Zn2InAs2 (space group I4/mmm, no. 139) by LDA → lowest optical phonon at the zone centre (negative if imaginary) 29.47 cm⁻¹
FeIr3 (space group Cmcm, no. 63) by PBEsol → net magnetic moment 0.00 μB/atom
WCo6 (space group I4/mmm, no. 139) by PET-OMat-S (machine-learned potential) → volume 11.6 Å³/atom
MoS2 (space group P-6m2, no. 187), 2 GPa by evGW0@PBEsol → computed band gap 1.28 eV
FrRbMnF5 (space group Pmmm) by Hartree-Fock → net magnetic moment 0.00 μB/atom
Cu2CaSiS3Se (space group Cm) by GW (G₀W₀@r2SCAN) → computed smallest direct gap 2.610 eV
CaWMnP2 (space group I-4m2, no. 119) by PBEsol → density of states within about 0.2 eV of the Fermi level 0.652 states/eV per atom, spin polarisation near the Fermi level -1.27 %, largest spin moment on one atom 2.293 μB
Pb2Y2ZnW2O12 (space group R-3) by MACE-MPA-0+D3(BJ) (machine-learned potential) (remark: without LO-TO splitting) → highest zone-center phonon frequency 794 cm-1
FePtPdNi (space group P2/m, no. 10) by EAM (force field) → lowest optical phonon at the zone centre (negative if imaginary) 68.02 cm⁻¹
Ga8C4S2TeSe (space group Imm2, no. 44) by HSE06 → computed band gap 0.00 eV
C14H18Br2At2N2 (space group P-1), at 3 GPa by r2SCAN → longest distance from C to its first shell of neighbours 1.482 Å, change in volume -20.53 %
NaZr3O6 (space group Cm) by r2SCAN → density 5.055 g/cm³, mean distance to the nearest neighbour 2.101 Å, lattice constant a 14.41 Å, lattice constant b 3.207 Å, lattice constant c 5.587 Å, β of the conventional cell 92.30 °